Nb2W5 (0001) [R-3m, rhombohedral], thickness t = 19.3 Å / hybrid DFT (HSE06) / work function: 4.27 eV
Ba2CoN2 (001) [I4/mmm, tetragonal], thickness t = 19.0 Å / DFT (LDA) / density of states within about 0.2 eV of the Fermi level: 0.595 states/eV per atom / spin polarisation near the Fermi level: 81.96 % / largest spin moment on one atom: 0.706 μB / magnetocrystalline anisotropy (positive for an easy axis): -0.009 meV/atom / magnetocrystalline anisotropy per area of the film (positive for an easy axis): -0.130 mJ/m² / orbital moment of the most magnetic element: -0.003 μB
SnTe3 [P4/mmm, tetragonal], point defect As_Sn, substitution level 1/8 / DFT (r2SCAN) / density of states within about 0.4 eV of the Fermi level: 0.444 states/eV per atom
Mo2RuAl5 [P4/mmm, tetragonal] / vdW-DF-cx / density of states within about 0.4 eV of the Fermi level: 0.728 states/eV per atom